Calculated properties

We ran r2SCAN on the intrinsic I_2 fault on the (0001) plane in rhenium (P6_3/mmc, No. 194) (remark: not checked against measurements) and found that its planar fault energy is 201 mJ/m² and its unrelaxed fault energy is 208 mJ/m².